Computed values

(10-10) trigonal HfBiSbO6 surface (#163), outermost layer Sb (out of HfSb), subsurface half a plane of O, half a plane of O, Hf (out of HfSb) and Bi2O4, from the bulk band edges; r²SCAN; ionization energy 5.9 eV
ZnIn2Te3Se (P1), Fe on Zn's site; r2SCAN+rVV10 with HSE06 band edges (remark: further charges may be stable); unpaired electrons (charge +1) 5; unpaired electrons (charge 0) 4; unpaired electrons (charge -1) 3
trigonal Mn2CaAs2 (#164), neutral Ca vacancy, Ca-rich limit; r²SCAN; unrelaxed formation energy 3.62 eV; change of net moment 0.0 μB
ZrAgAl (P-6m2), (0001) surface, ending in AgAl over Zr; r²SCAN; work function 4.7 eV